Computed values

- Cr3S4-type Co3Se4: r²SCAN+rVV10, from the Fermi surface average plasma frequency 0.84 eV
- LaTaO4 in C2/c: r2SCAN E_f -3.52 eV atom⁻¹
- RhGe in Pnma, spin-orbit: if heavy: linear response in r²SCAN electron-phonon interaction constant λ 0.63
- tetragonal Cu6Zn6Ge in I4/mmm: r2SCAN charge-current spin polarization Pj (majority spin positive) 0.00 %, smallest principal plasma frequency 6.45 eV, maximum plasma frequency over all directions 7.92 eV, ρ0λ 10.3 10⁻¹⁶ Ω m², ρλ figure of merit along the optimum axis 9.3 10⁻¹⁶ Ω m², ρλ along the worst axis 13.3 10⁻¹⁶ Ω m²
- La2Zn3Ga5 in P-4m2: PBEsol atomic volume 19.1 Å³/atom
- tetragonal Li6Cd5SnSb4 in I-4, gap: HSE06, wavelength: 365, period: 100, width: 30, height: 150: r²SCAN with the gap of HSE06, with independent particles film refractive index at 365 nm 3.91, extinction coefficient κ of the film at a wavelength of 365 nm 2.51
- CaC in C2/c: anisotropic Eliashberg theory in r²SCAN Tc (anisotropic Eliashberg, r2SCAN) 0.0 K
- tetragonal LuVRh2SbAs in P-4m2: r2SCAN ρ_calc 9.26 g cm⁻³, energy above the convex hull of competing phases 72 meV/atom, E_coh per atom 5.03 eV atom⁻¹
- trigonal Sb2PTe3I3 in P31m: HSE06 calculated energy gap 1.15 eV
- tetragonal Y5Zr6NbN12 in P4/mmm: PBEsol atomic volume 12.7 Å³/atom
- trigonal LiGaGeSi4As2 in P3m1, (11-20) face: r²SCAN+rVV10 surface energy σ 1.31 J/m2
- tetragonal MgSn4Te5 in I4/m, (310) face: r²SCAN+rVV10 surface energy σ 0.32 J/m2
- orthorhombic ZnAl2As2Te in Cmc21: r²SCAN+rVV10 atomic volume 24.4 Å³/atom
- Mg4Si6O6N6Te in P-43m: r2SCAN calculated energy gap 3.88 eV
- AgCuZnAlSe4 in I-4: r²SCAN+rVV10 G-modulus 15 GPa, Young's modulus E 42 GPa
- orthorhombic Ba3SnSe4Cl2 in Cmc21: r2SCAN E_f -2.00 eV atom⁻¹